First-principles data

[HSE06 hybrid DFT] HfO2 (Pca21), Be on Hf's site, with the pure elements as reservoirs (remark: a hybrid suits this metal reservoir poorly; not checked against measurements): formation energy with the Fermi level at midgap = 5.33 eV, ground-state defect charge for EF − EV = Eg/2 = -2 e, E_form at the VBM (q = 0) = 8.21 eV, E_form at the VBM (q = -2) = 11.41 eV
[HSE06 hybrid DFT] rutile tin(IV) oxide, point defect Pd_i, μi = μi(pure element) for every species (remark: a lower state may be missing; a hybrid suits this metal reservoir poorly; not checked against measurements): formation energy with the Fermi level at midgap = 2.28 eV, ground-state defect charge for EF − EV = Eg/2 = 2 e, E_form at the VBM (q = +4) = -2.37 eV, E_form at the VBM (q = +3) = -1.77 eV, E_form at the VBM (q = +2) = -0.58 eV, E_form at the VBM (q = +1) = 1.75 eV
[HSE06 hybrid DFT] cristobalite-like GeSe2 (I-42d), C on Se's site, with the pure elements as reservoirs (remark: not checked against measurements): formation energy with the Fermi level at midgap = 4.26 eV, ground-state defect charge for EF − EV = Eg/2 = -1 e, E_form at the VBM (q = 0) = 4.83 eV, E_form at the VBM (q = -1) = 5.50 eV, E_form at the VBM (q = -2) = 7.12 eV
[HSE06 hybrid DFT] B4 zinc monoxide, point defect H_i, μi = μi(pure element) for every species (remark: not checked against measurements): formation energy with the Fermi level at midgap = -0.36 eV, ground-state defect charge for EF − EV = Eg/2 = 1 e, E_form at the VBM (q = +1) = -1.63 eV
[r²SCAN+rVV10 with HSE06 band edges] monoclinic diarsenic triselenide, point defect C_i, μi = μi(pure element) for every species (remark: a lower state may be missing; not checked against measurements): formation energy with the Fermi level at midgap = 2.98 eV, ground-state defect charge for EF − EV = Eg/2 = 0.00 e
[rev-vdW-DF2 with HSE06 band edges] monoclinic zirconium(IV) oxide (P21/c, #14), point defect W_Zr, μi = μi(pure element) for every species (remark: not checked against measurements): formation energy with the Fermi level at midgap = 4.50 eV, ground-state defect charge for EF − EV = Eg/2 = 2 e
[r²SCAN+rVV10 with HSE06 band edges] tellurium-I, point defect Cu_i, μi = μi(pure element) for every species (remark: an unsure finite-size correction; a lower state may be missing; not checked against measurements): formation energy with the Fermi level at midgap = 0.66 eV, ground-state defect charge for EF − EV = Eg/2 = 1 e
[rev-vdW-DF2 with HSE06 band edges] ordered In0.75Al0.25As (P-43m, #215), point defect C_As, ordered alloy, chemical potentials referenced to the elemental phases (remark: not checked against measurements): formation energy with the Fermi level at midgap = 2.52 eV, ground-state defect charge for EF − EV = Eg/2 = -1 e
[r²SCAN with HSE06 band edges] cubic yttrium sesquioxide (Ia-3, #206), point defect Pt_Y, Wyckoff 24d, CN = 6 (O), d_avg = 2.28 Å, μi = μi(elemental phase) (remark: not checked against measurements): formation energy with the Fermi level at midgap = 9.81 eV, ground-state defect charge for EF − EV = Eg/2 = -1 e
[rev-vdW-DF2 with HSE06 band edges] cubic strontium titanium trioxide (Pm-3m, #221), point defect Cr_i, μi = μi(pure element) for every species (remark: a lower state may be missing; not checked against measurements): formation energy with the Fermi level at midgap = 0.81 eV, ground-state defect charge for EF − EV = Eg/2 = 4 e
[r²SCAN with HSE06 band edges] wurtzite aluminium nitride, point defect P_Al, μi = μi(pure element) for every species (remark: not checked against measurements): formation energy with the Fermi level at midgap = 3.47 eV, ground-state defect charge for EF − EV = Eg/2 = 2 e
[rev-vdW-DF2 with HSE06 band edges] wurtzite cadmium(II) selenide (P63mc, #186), point defect Y_Cd, μi = μi(pure element) for every species (remark: not checked against measurements): formation energy with the Fermi level at midgap = -2.74 eV, ground-state defect charge for EF − EV = Eg/2 = 1 e
[rev-vdW-DF2 with HSE06 band edges] 2H-MoSe2 (P63/mmc), interstitial N, with the pure elements as reservoirs (remark: a lower state may be missing; not checked against measurements): formation energy with the Fermi level at midgap = 2.24 eV, ground-state defect charge for EF − EV = Eg/2 = -1 e
[r²SCAN+rVV10 with HSE06 band edges] 2H-tungsten(IV) sulfide, point defect Zr_W, μi = μi(pure element) for every species (remark: not checked against measurements): formation energy with the Fermi level at midgap = -1.49 eV, ground-state defect charge for EF − EV = Eg/2 = -1 e
[r²SCAN+rVV10 with HSE06 band edges] α-As2Te3 (C2/m), In on As's site, on the 4i site with 6 Te neighbours at a mean 2.87 Å, with the pure elements as reservoirs (remark: not checked against measurements): formation energy with the Fermi level at midgap = -0.83 eV, ground-state defect charge for EF − EV = Eg/2 = 0.00 e
[HSE06 hybrid DFT] orthorhombic lead(II) zirconate, point defect H_O, site 4g, 2 × Zr + 1 × Pb, mean distance 2.21 Å, all Δμ = 0 relative to the elemental phases (remark: not checked against measurements): formation energy with the Fermi level at midgap = 3.41 eV, ground-state defect charge for EF − EV = Eg/2 = 1 e, E_form at the VBM (q = +1) = 1.47 eV, E_form at the VBM (q = -1) = 8.14 eV